We ran DFT (r2SCAN) on the 193Ir Mössbauer spectrum of SrIrPdAl5 (space group Imm2) and found that its isomer shift at Ir nuclei with respect to a metallic Ir absorber is 1.15 mm/s.